Simulation summary

Within OFR2, W10CuAg (Immm) (remark: doubtful: it includes the strain energy of another functional's geometry) is found to have an excess enthalpy over a mechanical mixture of Cmmm W5Ag and Cmmm W5Cu of -0.022 meV/atom.